DFT results

When CO2 (P42/mnm, no. 136) (pressurized to 0.5 GPa) is calculated with rVV10 (remark: doubtful), the mh* (harmonic average over directions) is 2.890 m0.